Crystal & System & Method & Remark & Lowest segregation energy relative to the same kind of site in bulk NiSi (negative if bound) [eV] \\
\hline
Cl on the Ni site at the (011) twin boundary in MnP-type NiSi & 1.51 solute atoms per nm² & PBEsol & not checked against measurements & -0.81 \\